DFT results

* KNaMnO2 in Cccm: r2SCAN+U electron density of states mass 0.41 m_e, effective density of conduction states at 300 K 6.7e+18 per cm³, distance to the next conduction band of its spin 2.28 eV, hole mass 16 m_e, hole density of states mass 19 m_e, effective density of valence states at 300 K 2.1e+21 per cm³
* Cs$_3$PdH$_5$ in P4/mbm: DFT-r2SCAN electron mass (in the ab plane) 1.0 m_e, electron mass (along c) 0.73 m_e